Computed values

Q: What does DFT-PBEsol give for the FeCoPtNi(1 1 0) surface (Pmm2) (4.2 Å film)?
A: The work function is 5.21 eV.

Task: estimate the DFT-PBE result for the Te(0 0 1) surface (Pm-3m) (12.8 Å film).
Answer: work function 4.73 eV
When Te (P3121) is measured, the work function is 4.7 eV (polycrystal, preferred literature value).

Task: estimate the DFT-PBEsol result for the TaRu3(1 1 1) surface (Pm-3m) (4.5 Å film).
Answer: work function 4.83 eV

Q: What does DFT-r2SCAN give for the Hf4N3(11-20) surface (R3m) (8.0 Å film)?
A: The work function is 3.57 eV.

Task: estimate the DFT-r2SCAN result for the (110) surface of NiCu (C2/m) (7.1 Å film) (remark: doubtful).
Answer: work function 4.23 eV

Task: estimate the DFT-PBEsol result for the (1 1 1) surface of isoferroplatinum (Pt3Fe) (8.9 Å film) (remark: not the ground state).
Answer: work function 5.45 eV

Q: What does DFT-PBEsol give for the HfZrZn(1 1 0) surface (I4mm) (9.1 Å film)?
A: The work function is 4.18 eV.

Task: estimate the optB88-vdW result for a 2D sheet of GaCCl (P-3m1) (1 layer).
Answer: work function 6.06 eV

Q: What does DFT-PBE give for the SrSi2(11-20) surface (R-3m) (5.8 Å film) (remark: doubtful)?
A: The work function is 2.14 eV.

Task: estimate the DFT-PBE result for the TaSi(0001) surface (P63/mmc) (14.8 Å film).
Answer: work function 4.91 eV

Q: What does DFT (LDA) give for the (111) surface of L12 TiZn3 (Pm-3m) (8.9 Å film)?
A: The work function is 4.36 eV.

Q: What does DFT-PBEsol give for the (0001) surface of Mn3Ir (P63/mmc) (6.0 Å film) (remark: doubtful)?
A: The work function is 5.14 eV.

Q: What does DFT-PBEsol give for the FeNbO4(0 1 0) surface (Cmmm) (10.1 Å film) (remark: not the ground state)?
A: The work function is 6.21 eV.

Task: estimate the optB88-vdW result for the rock-salt NbC(0 0 1) surface (Fm-3m) (11.1 Å film).
Answer: work function 4.15 eV
Experiment gives NbC (Fm-3m) a work function of 3.8 eV.

Task: estimate the DFT-PBE result for the (11-20) surface of MoP (P-6m2) (9.6 Å film).
Answer: work function 4.52 eV

Q: What does PBEsol+D3(BJ) give for the Cu2Al3(10-11) surface (P-3m1) (8.8 Å film)?
A: The work function is 4.23 eV.

Q: What does DFT-PBE give for the TiSi(0 1 0) surface (Cmmm) (12.3 Å film)?
A: The work function is 3.56 eV.

Task: estimate the DFT-PBE result for the Fe3CoPdNi(0 1 0) surface (Amm2) (3.7 Å film).
Answer: work function 4.59 eV

Q: What does DFT-PBEsol give for a film, in (001) orientation, of Ti (about 12 Å thick, with Sb for the outermost Ti)?
A: The work function is 4.22 eV.

Task: estimate the vdW-DF-cx result for the (110) surface of Si3Ge2C3 (Fmm2) (7.1 Å film).
Answer: work function 4.74 eV

Q: What does DFT-PBE give for the (100) surface of Pd2GeSi (Pmn21) (3.4 Å film)?
A: The work function is 4.86 eV.

Q: What does DFT-r2SCAN give for the Ti2AlC MAX phase(11-20) surface (6.1 Å film)?
A: The work function is 3.32 eV.

Task: estimate the DFT-PBEsol result for the (110) surface of RuNiAl2 (P4/mmm) (4.2 Å film).
Answer: work function 4.85 eV

Q: What does DFT-PBE give for the YCoC2(0 1 0) surface (Amm2) (4.5 Å film)?
A: The work function is 3.99 eV.